Calculated properties

Within r2SCAN+rVV10, the reaction Si-H* + AsH3 → Si-AsH2* + H2 on Si0.5Ge0.5(100)-(2×1), with one H on each dimer atom (1.22 nm² cell) (remark: one random arrangement of the alloy) is found to have a H-H separation at the saddle point (bond formed in the reaction) of 0.97 angstrom, a d<sub>TS</sub>(As–Si) of the bond formed in the reaction of 2.83 angstrom, a d<sub>TS</sub>(Si–H) of the bond cleaved in the reaction of 1.79 angstrom, a d<sub>TS</sub>(As–H) of the bond cleaved in the reaction of 1.79 angstrom and a minimum possible magnitude of the transition state's imaginary frequency of 1032 cm^-1.